DFT results

DFT-r2SCAN run on YNiZn4 (P-6m2) finished: lattice constant a = 5.126 Å, lattice constant c = 4.153 Å
DFT-PBEsol run on triclinic BaCd₂K₂Te₄ (P-1), Hg-on-Cd substitution, 1 out of 6 finished: substitution energy = 0.5 eV
PBE0 run on orthorhombic CdCs₄F₈Fe (Cmmm) finished: theoretical band gap = 3.9 eV
DFT-HSE06 run on monoclinic Co₇V₃(100) surface (C2/m), 18.6 Å slab (remark: doubtful: the cells may be in different spin or electronic states, so their differences needn't come from the stated change) finished: density of states within about 0.2 eV of the Fermi level = 0.420 states/eV per atom
SevenNet-l3i5 (machine-learned potential) run on LiNbO3-type zinc tin trioxide, Na-on-Sn substitution, 1 out of 8 finished: substitution energy = 5.1 eV
HSE06+D3(BJ) run on trigonal Hf₂S₂Se₄Sn (P3m1), As-on-Se substitution (site 2 of 4), 1 out of 16 (remark: doubtful) finished: net spin moment of the cell = 0.000 μB, largest spin moment on one atom = 0.000 μB
DFT-r2SCAN run on cubic InPtZr (F-43m) finished: lattice constant a = 6.410 Å, density = 10.12 g/cm³, mean distance to the nearest neighbour = 2.776 Å, shortest distance between two atoms = 2.776 Å
DFT-HSE06 run on SrNi2Si (Pmmn), (100) surface, 4.0 Å film (remark: doubtful: it includes the strain energy of another functional's geometry) finished: surface energy = 1.3 J/m²
DFT-PBEsol run on TiHfCN (P4mm), P substituting for C (site 1 of 3), 1 in 12 finished: substitution energy = 2.2 eV
DFT-PBEsol run on orthorhombic BaSi₆Sr₃ (Amm2) finished: energy of formation = -0.5 eV per atom
DFT-PBEsol run on LaYCu2Si2, (11-20) film, about 8 Å thick (on the ordered crystal's own axes), with Au for the outermost Cu finished: density of states within about 0.2 eV of the Fermi level = 0.542 states/eV per atom
DFT-r2SCAN run on tetragonal GaLiO₄Zn₂ (I-42m), Cu-on-Zn substitution, 1 out of 8 (remark: doubtful: the run may have ended in a false, metastable or unconverged electronic or spin state) finished: theoretical widest gap near the Fermi level = 1.236 eV, theoretical gap between filled and empty levels = 0.000 eV
DFT (LDA) run on trigonal C₃Ge₁₀Si₃ (P3m1), neutral missing Si atom (next to 4 Ge), 48-atom supercell (remark: doubtful: a label or description may not fit the structure that was computed) finished: density of states within about 0.4 eV of the Fermi level = 0.179 states/eV per atom
TM run on orthorhombic PtTi(001) surface (Pnma), 5.4 Å slab finished: density of states within about 0.2 eV of the Fermi level = 0.836 states/eV per atom
DFT-r2SCAN run on cubic K₂N₆NiO₁₂Pb (Fm-3), P-on-N substitution, 1 out of 12 finished: theoretical widest gap near the Fermi level = 1.590 eV, theoretical gap between filled and empty levels = 1.590 eV
DFT-PBEsol run on monoclinic Al₆CuTi₇ (P2/m), neutral missing Ti atom (site 2 of 4), 28-atom host supercell, chemical potentials taken from the elemental phases finished: defect formation energy = 2.0 eV
DFT-HSE06 run on orthorhombic GeHgSe(100) surface (Pmn2₁), 9.7 Å slab (remark: doubtful: it includes the strain energy of another functional's geometry) finished: surface energy = 0.2 J/m²
DFT-r2SCAN run on cubic MnMo₃V₄ (Im-3m) finished: energy of formation = -0.1 eV per atom
r2SCAN+rVV10 run on ZrOTe (P4/nmm), sheet, 1 layer finished: electron affinity = 4.5 eV
DFT-r2SCAN run on monoclinic S₂SbSc₄ (P2₁/m), Se-on-S substitution, 1 out of 8 finished: density of states within about 0.4 eV of the Fermi level = 0.551 states/eV per atom
DFT-PBEsol run on orthorhombic Co₂LiZr₂ (Immm) finished: volume = 15 Å³ per atom
DFT-HSE06 run on Li2SrAg2P2 (R-3m), Si substituting for P, 1 in 8 finished: density of states within about 0.4 eV of the Fermi level = 0.107 states/eV per atom
DFT-HSE06 run on hexagonal AsCa₃P₂ (P-62m), neutral Ca antisite on the As site, 36-atom supercell finished: theoretical widest gap near the Fermi level = 0.475 eV, theoretical gap between filled and empty levels = 0.000 eV
BEEF-vdW run on U2RhC2 (I4/mmm), B substituting for C, 1 in 10 (remark: doubtful: it includes the strain energy of another functional's geometry) finished: substitution energy = 0.9 eV
DFT-r2SCAN run on orthorhombic N₅Ta₃W₂ (Amm2), neutral Ta antisite on the W site (site 1 of 2), 50-atom supercell finished: mean outward shift of the defect site's first shell of neighbours = 0.003 Å, largest shift of a host atom = 0.015 Å
DFT-PBEsol run on MgSr₅, (10-10) thin film, film thickness ca. 12 Å, Miller–Bravais indices {11-20} in the underlying hexagonal lattice finished: work function = 2.6 eV
DFT-r2SCAN run on Pd5BiSe (P4/mmm), neutral Pd-on-Bi antisite, 28-atom cell (remark: doubtful: the average over energy may be far from the value at the Fermi level itself, and can even change the other way) finished: density of states within about 0.4 eV of the Fermi level = 0.649 states/eV per atom
r2SCAN+SOC run on YZrZn2 (P4/mmm), (110) surface, 7.2 Å film finished: density of states within about 0.2 eV of the Fermi level = 1.059 states/eV per atom
rev-vdW-DF2 run on monoclinic Al₂Ga₄S₅Se (Cm) (remark: doubtful) finished: mean electron mass = 0.48 electron masses
r2SCAN+SOC run on Pt4Sn (Imma), (001) surface, 14.7 Å film finished: density of states within about 0.2 eV of the Fermi level = 0.736 states/eV per atom
DFT-PBEsol run on rhombohedral AsBa₂GePt₆(11-20) surface (R-3m), 13.4 Å slab finished: surface energy = 0.9 J/m²
PET-OMat-S (machine-learned potential) run on tetragonal SeSiU (I4/mmm) finished: volume = 21 Å³ per atom